Simulation summary

| formula | space group | method | calculated band gap [eV] |
|---|---|---|---|
| monoclinic Ba2Cu2SeTe2 | C2/m, no. 12 | HSE06 | 1.65 |